Simulation summary

## cubic zinc hexafluorozirconate, neutral Zr monovacancy (V_{Zr}), 32-atom cell
HSE results
calculated widest gap in the density of states around E_F: 6.196 eV
calculated E_gap (HOMO-LUMO): 0.000 eV
total spin magnetic moment of the cell: 4 μ_B
highest spin moment of any atom: 0.432 μ_B

## AlIn3S6 (space group R3), neutral S vacancy (site 1 of 2), 30-atom cell
HSE06@PBE results
calculated widest gap in the density of states around E_F: 1.378 eV
calculated E_gap (HOMO-LUMO): 1.378 eV